Computed values

Q: What does r2SCAN give for Sc$_2$CoB$_6$ [Pbam]?
A: The elastic stiffness constant C$_{44}$ is 161 GPa, the elastic stiffness constant C$_{55}$ is 160 GPa and the elastic stiffness constant C$_{66}$ is 234 GPa.

Q: What does r2SCAN+rVV10 give for BiSbTe3 [P2/m]?
A: The elastic stiffness constant C$_{46}$ is -10.3 GPa.

Task: estimate the r2SCAN+rVV10 result for CH$_4$N$_6$ [P2$_1$/c].
Answer: elastic stiffness constant C$_{44}$ 14.6 GPa, elastic stiffness constant C$_{55}$ 7.2 GPa, elastic stiffness constant C$_{66}$ 1.5 GPa, elastic stiffness constant C$_{15}$ -1.9 GPa, elastic stiffness constant C$_{25}$ 3.1 GPa and elastic stiffness constant C$_{35}$ 11.2 GPa

Q: What does r2SCAN+rVV10 give for CuOF2 [C2/m]?
A: The elastic stiffness constant C$_{11}$ is 43.3 GPa, the elastic stiffness constant C$_{12}$ is 23.7 GPa, the elastic stiffness constant C$_{13}$ is 22.6 GPa, the elastic stiffness constant C$_{22}$ is 161 GPa, the elastic stiffness constant C$_{23}$ is 14.4 GPa and the elastic stiffness constant C$_{33}$ is 21.8 GPa.

Q: What does r2SCAN give for ScPd2Zn [P4/mmm]?
A: The elastic stiffness constant C$_{11}$ is 168 GPa, the elastic stiffness constant C$_{12}$ is 136 GPa, the elastic stiffness constant C$_{13}$ is 91.1 GPa, the elastic stiffness constant C$_{33}$ is 254 GPa, the elastic stiffness constant C$_{44}$ is 47.5 GPa and the elastic stiffness constant C$_{66}$ is 83.3 GPa.

Q: What does r2SCAN+rVV10 give for C$_4$H$_6$BF$_4$LiO$_2$ [P2$_1$2$_1$2$_1$]?
A: The elastic stiffness constant C$_{11}$ is 27.0 GPa, the elastic stiffness constant C$_{12}$ is 4.0 GPa, the elastic stiffness constant C$_{13}$ is 7.2 GPa, the elastic stiffness constant C$_{22}$ is 17.6 GPa, the elastic stiffness constant C$_{23}$ is 6.5 GPa and the elastic stiffness constant C$_{33}$ is 22.9 GPa.

Task: estimate the r2SCAN result for MoIr$_2$Zn$_2$ [Cmmm] (remark: elastically unstable).
Answer: elastic stiffness constant C$_{11}$ 397 GPa, elastic stiffness constant C$_{12}$ 129 GPa, elastic stiffness constant C$_{13}$ 72.4 GPa, elastic stiffness constant C$_{22}$ 245 GPa, elastic stiffness constant C$_{23}$ 117 GPa and elastic stiffness constant C$_{33}$ 361 GPa

Task: estimate the r2SCAN result for SmPdCd [P$\bar{6}$2m].
Answer: elastic stiffness constant C$_{11}$ 119 GPa, elastic stiffness constant C$_{12}$ 72.5 GPa, elastic stiffness constant C$_{13}$ 73.6 GPa, elastic stiffness constant C$_{33}$ 103 GPa and elastic stiffness constant C$_{44}$ 33.0 GPa